cubic diamond (C), H_i defect, zero net charge, N↑ − N↓ = 1 / PBEsol (partly with r2SCAN force constants) + T-matrix and Boltzmann transport (remark: the same calculation in r2SCAN missed its lab check; leaves out scattering by the defect's spin or reorientation; from a small supercell, whose images affect the defect strongly) / lattice contribution to the thermal conductivity at 300 K with 1 × 10¹⁷ defects per cm³: 2310 W/mK / κL at 300 K with 1 × 10¹⁸ defects/cm³: 2270 W/mK / κph (T = 300 K, n_def = 1 × 10¹⁹ cm⁻³): 1980 W/mK / lattice thermal conductivity at 300 K for a defect concentration of 1 × 10²⁰ cm⁻³: 1200 W/mK / lattice thermal conductivity (LTC) with 1 × 10^21 defects/cm^3 at T = 300 K: 545 W/mK